Within HSE06, tin at the gallium position next to nitrogen at the oxygen position in monoclinic ZnGaInO<sub>4</sub> (P2/m) (Ga and Zn ordered in rows, charge +1, spin 1/2, on the O site with 2 Ga and 2 Zn at a mean 2.03 Å, about C1 symmetry, nucleus: In with 6 O at 2.13 to 2.25 Å, 3.31 Å from the atom with the most spin) is found to have a NQCC of ¹¹⁵In of 161 MHz, an EFG asymmetry (V<sub>xx</sub> − V<sub>yy</sub>)/V<sub>zz</sub> of 0.88, a net spin within the atom's Voronoi cell of -0.002 electrons, a spin-up minus spin-down s occupation in the atom's PAW sphere of -0.001 electrons and an atomic p spin population ρ<sub>p</sub> (PAW sphere) of -0.001 electrons.
hydrogen interstitial (H_i) in a-In-Ga-Zn-O with In:Ga:Zn = 5:1:6 was studied in HSE06 (relaxed in HSE06) (remark: a learned potential made the glass; not checked against measurements; only 8 of 28 sites gave a value; in r2SCAN it would probably ionise first at some sites; a larger cell would probably lower r2SCAN's barrier at most sites), where its site-to-site spread (SD) of the lowest single-jump barrier, metal-site H to OH, q = -1 equals 0.23 eV.